According to rev-vdW-DF2, the Ru(CH2CHCH2)2/Ru(0001) adsorption system (remark: this method missed its lab check) has a formation energy relative to Ru(s), CH4(g) and H2(g) of 4.78 eV.